Calculated properties

Zn3MnO4 in P-43m, cubic, temperature: 300 | Boltzmann equation in r2SCAN+U | r2SCAN+U BTE mode-averaged phonon linewidth normalized by frequency at room temperature: 0.82 % | relative contribution of phonon coherences to the lattice thermal conductivity at room temperature (BTE, r2SCAN+U): 1.42 %